Simulation summary

compound & space group & method & result \\
\hline
Tb$_{2}$TcAl & Fm$\bar{3}$m & r²SCAN+rVV10 & crystal density 8.50 g/cm^3; D(E$_{F}$) 0.658 per eV per atom \\
Be$_{6}$CH$_{4}$Cl$_{12}$ & I$\bar{4}$3m & r²SCAN+D3 & mean atomic volume 20 Å^3/atom \\
AcTaO$_{4}$ & I4$_{1}$/a & DFT-HSE06 & calculated band-gap energy 6.6 eV \\
SrPtZn & Pnma & r²SCAN+rVV10 & hyperbolic bandwidth 0.00 eV; metric chroma (C*) 10; L* value 79; a* -7; CIE 1976 colour parameter b* 7; minimum ħω_p over polarizations 3.75 eV \\